Calculated properties

DFT (PBEsol) run on hexagonal TiMoN₂ in No. 187, -1.5% isotropic strain within the (0001) plane finished: N(E) within ~0.2 eV of E_F = 0.541 states/eV per atom, E_strained − E_unstrained = 5.956 meV atom⁻¹, mean in-plane normal stress in the tension-positive convention = -6.275 GPa
MS2 run on MnP-type NiSi in Pnma, at 4 GPa finished: N(E) within ~0.2 eV of E_F = 0.257 states/eV per atom
AM05 run on WRuN in I-4m2 finished: N(E) within ~0.2 eV of E_F = 0.744 states/eV per atom
DFT (PBEsol) run on AuCuSnBi in P3m1 finished: N(E) within ~0.2 eV of E_F = 0.434 states/eV per atom, Drude plasma energy ħω_p averaged over directions = 7.491 eV, ħω_p,ab = 7.902 eV, c-axis unscreened plasma energy = 6.594 eV, direction-averaged resistivity scaling figure of merit (ρ_0λ) = 9.736 10⁻¹⁶ Ω m², ρλ perpendicular to the c-axis = 8.870 10⁻¹⁶ Ω m²
DFT (PBEsol) run on NbW₃S₈, free-standing 2D crystal finished: N(E) within ~0.2 eV of E_F = 0.307 states/eV per atom
DFT (PBE) run on InBAsSb in R3m, at 2 GPa finished: N(E) within ~0.2 eV of E_F = 0.336 states/eV per atom, average band velocity magnitude at E_F = 9.170 10⁵ m/s
r2SCAN+rVV10 run on Zr2WMoN4 in Cm (remark: doubtful: the average over energy may be far from the value at the Fermi level itself, and can even change the other way) finished: N(E) within ~0.2 eV of E_F = 0.288 states/eV per atom
DFT (PBEsol) run on trigonal CdTiSb₂ in No. 156 (remark: doubtful) finished: N(E) within ~0.2 eV of E_F = 0.341 states/eV per atom
DFT (PBE) run on cubic NiAl in No. 198 finished: N(E) within ~0.2 eV of E_F = 0.304 states/eV per atom
DFT-LDA run on half-Heusler MgPtSb in No. 216 finished: N(E) within ~0.2 eV of E_F = 0.403 states/eV per atom, average band velocity magnitude at E_F = 8.178 10⁵ m/s
GFN1-xTB (tight binding) run on trigonal Ge₃C in No. 156, shear strain of +1.12% between the [112̄0] and [11̄00] directions finished: N(E) within ~0.2 eV of E_F = 0.106 states/eV per atom, E_strained − E_unstrained = 0.234 meV atom⁻¹, stress in shear = 0.360 GPa
DFT-LDA run on tetragonal CoNiGeSi in No. 99, using the PtNiGeSi cell parameters finished: N(E) within ~0.2 eV of E_F = 0.588 states/eV per atom, average band velocity magnitude at E_F = 3.050 10⁵ m/s, largest single-site spin moment (m_max) = 0.029 μ_B
DFT (PBE) run on rhombohedral Y in No. 166, P = 6 GPa finished: N(E) within ~0.2 eV of E_F = 1.350 states/eV per atom, enthalpy relative to hcp = -12.77 meV atom⁻¹
rSCAN run on orthorhombic Hf₂VCN₂ in No. 44, -1.5% isotropic strain within the (010) plane (remark: not the ground state; doubtful) finished: N(E) within ~0.2 eV of E_F = 0.478 states/eV per atom
DFT (PBEsol) run on VOBr, free-standing 2D crystal, isotropic in-plane strain of +2% finished: N(E) within ~0.2 eV of E_F = 0.788 states/eV per atom, spin polarization ratio near the Fermi energy = 98.49 %, largest single-site spin moment (m_max) = 1.502 μ_B, E_strained − E_unstrained = 8.465 meV atom⁻¹, average in-plane stress σ_2D (+ tensile, − compressive) = 3.119 N/m
DFT (PBE) run on orthorhombic Li₄PbSiP₄ in No. 38 finished: N(E) within ~0.2 eV of E_F = 0.220 states/eV per atom
r2SCAN meta-GGA run on cubic TlSrWNbO₆ in No. 216, using the KSrWNbO₆ cell parameters finished: N(E) within ~0.2 eV of E_F = 0.240 states/eV per atom
DFT (PBEsol) run on trigonal SrZn₂Sb₂ in No. 164 (remark: doubtful) finished: N(E) within ~0.2 eV of E_F = 0.030 states/eV per atom
DFT (PBE) run on orthorhombic MnNi₂Zn in No. 47 finished: N(E) within ~0.2 eV of E_F = 0.441 states/eV per atom, average band velocity magnitude at E_F = 4.521 10⁵ m/s, spin polarization ratio near the Fermi energy = 3.13 %, largest single-site spin moment (m_max) = 3.421 μ_B
WC run on monoclinic WMoN in No. 10 finished: N(E) within ~0.2 eV of E_F = 0.549 states/eV per atom
DFT (PBE) run on NbMo₂S₃Se₃, free-standing 2D crystal, isotropic in-plane strain of +2% finished: N(E) within ~0.2 eV of E_F = 0.334 states/eV per atom, E_strained − E_unstrained = 9.473 meV atom⁻¹, average in-plane stress σ_2D (+ tensile, − compressive) = 2.490 N/m
DFT (PBE) run on rhombohedral Sn₂CSi in No. 160 finished: N(E) within ~0.2 eV of E_F = 0.190 states/eV per atom, average band velocity magnitude at E_F = 4.164 10⁵ m/s
optB88-vdW run on hcp Fe in P63/mmc, +1.5% biaxial strain in the (0001) plane, other dimensions held finished: N(E) within ~0.2 eV of E_F = 1.289 states/eV per atom, average band velocity magnitude at E_F = 3.545 10⁵ m/s, E_strained − E_unstrained = 10.88 meV atom⁻¹, mean in-plane normal stress in the tension-positive convention = 8.309 GPa
r2SCAN+rVV10 run on orthorhombic Ti₂WGe₆ in No. 21, -3% isotropic strain within the (001) plane finished: N(E) within ~0.2 eV of E_F = 0.295 states/eV per atom
DFT (PBEsol) run on rhombohedral IrCu₃ in No. 166, using the IrCo₃ cell parameters finished: N(E) within ~0.2 eV of E_F = 0.562 states/eV per atom, average band velocity magnitude at E_F = 4.805 10⁵ m/s
DFT (PBE) run on rhombohedral Mn₂Fe₅ in No. 166 (remark: doubtful) finished: N(E) within ~0.2 eV of E_F = 1.749 states/eV per atom
r2SCAN meta-GGA run on Li2NiIn in F-43m finished: N(E) within ~0.2 eV of E_F = 0.439 states/eV per atom, average band velocity magnitude at E_F = 7.182 10⁵ m/s
DFT (PBE) run on rhombohedral MnWF₆ in No. 148, under biaxial strain of +1.6% in the (0001) plane, other dimensions fixed finished: N(E) within ~0.2 eV of E_F = 0.808 states/eV per atom, spin polarization ratio near the Fermi energy = -100 %, largest single-site spin moment (m_max) = 4.521 μ_B
AM05 run on V2S3Se, sheet finished: N(E) within ~0.2 eV of E_F = 0.673 states/eV per atom, spin polarization ratio near the Fermi energy = -16.49 %, largest single-site spin moment (m_max) = 0.665 μ_B
PBE+D3 run on orthorhombic CdSnSeTe in No. 25 finished: N(E) within ~0.2 eV of E_F = 0.137 states/eV per atom
DFT (PBEsol) run on monoclinic Pd₂NiPtGe₄ in No. 6, -1.5% isotropic strain within the (100) plane finished: N(E) within ~0.2 eV of E_F = 0.269 states/eV per atom, E_strained − E_unstrained = 4.546 meV atom⁻¹, mean in-plane normal stress in the tension-positive convention = -3.123 GPa
DFT (PBEsol) run on hcp Zn, P = 2 GPa finished: N(E) within ~0.2 eV of E_F = 0.178 states/eV per atom, average band velocity magnitude at E_F = 14.52 10⁵ m/s, melting temperature = 753.7 K; vs observed: Zn (P63/mmc) at ambient pressure: melting point = 419.5 °C (freezing point)